First-principles data

Compound  Symmetry  Theory  Result
Sc2Pd2Bi  P4/mbm  r2SCAN  ε2 at 0.5 eV excluding the intraband (Drude) term 31; ε2 at 0.75 eV excluding the intraband (Drude) term 32; ε2 at 1 eV excluding the intraband (Drude) term 37; ε2 at 1.25 eV excluding the intraband (Drude) term 29; ε2 at 1.5 eV excluding the intraband (Drude) term 25; ε2 at 2 eV excluding the intraband (Drude) term 23
KLaFe(CN)6  P-31c  r2SCAN  electron DOS mass mde 39 mₑ; effective DOS Nc (T = 300 K) 6.1e+21 per cm³; energy difference between the first and second conduction bands 0.00 eV; hole effective mass 6.7 mₑ; m*_DOS,h 10 mₑ; NV (300 K) 7.9e+20 per cm³
CaMgAuAl  Cmc2_1  r2SCAN  ρλ along the worst axis 22.1 ×10⁻¹⁶ Ω m²
Pb2VF8  C2/m  HSE06  computed smallest direct gap 3.27 eV; bandgap calculated with spin–orbit coupling (SOC) 3.25 eV